First-principles data

| Crystal | Space group | Case | Functional | Minimum F-Mo distance [Å] | F offset from the closest perfect-lattice Mo position (a vacancy) [Å] |
|---|---|---|---|---|---|
| cubic molybdenum | Im-3m, cubic | F–vacancy complex, F adjacent to 5 Mo | r2SCAN | 2.17 | 1.07 |